First-principles data

formula; symmetry; system; functional; remark; result
FePd3Cu; Cmcm; (001) surface, 5.8 Å film; GAM; -; net magnetic moment μ 0.9 μB per atom
monoclinic Ca₂MnBr₆; No. 12; freestanding sheet, layer number N = 1; DFT-HSE06; -; net magnetic moment μ 0.6 μB per atom
MgSc2N; P63/mmc; (11-20) surface, 6.4 Å film; HSEsol; -; DOS near E_F (about ±0.2 eV) 0.732 states/eV per atom
CaTlI₃; -; Pb_Tl center in a sheet, substituted fraction x = 1/6; DFT (LDA); -; ionisation energy 3.8 eV
Sb3Se4; R-3m; P substituting for Se (3-fold site), 1 in 16; rVV10; doubtful; substitutional energy 0.3 eV
L10 CoPt; -; Mn_Pt center, 25% Mn doping; DFT (LDA); -; "DOS near E_F (about ±0.4 eV) 1.561 states/eV per atom; spin polarization near the Fermi level 1.87 %; cell spin magnetic moment 7.781 Bohr magnetons; largest atomic spin magnetic moment 2.513 Bohr magnetons"
monoclinic CaLa₂RuO₆; No. 14; -; r2SCAN+D3(BJ); -; largest atomic spin magnetic moment 1.308 Bohr magnetons
trigonal Ru₅RhPt₂; No. 156; (112̄0) face, t_film = 6.8 Å; r2SCAN+SOC; doubtful: it includes the strain energy of another functional's geometry; surface energy 3.0 J/m^2
monoclinic SrYAgSe₃; No. 12; neutral Arᵢ center, 36-atom simulation cell, with respect to the elemental phases; PET-MAD-S 1.6 (machine-learned potential); -; formation energy 2.1 eV
wolframite-type zinc molybdate; -; (001) face, t_film = 9.7 Å; MACE-MPA-0 (machine-learned potential); -; surface energy 0.5 J/m^2
tetragonal Ti₂Bi; No. 139; (100) face, t_film = 6.1 Å; DFT-HSE06; -; DOS near E_F (about ±0.2 eV) 0.667 states/eV per atom
tetragonal Ca₄MgAg₅; No. 123; -; DFT-r2SCAN; -; DOS near E_F (about ±0.4 eV) 0.538 states/eV per atom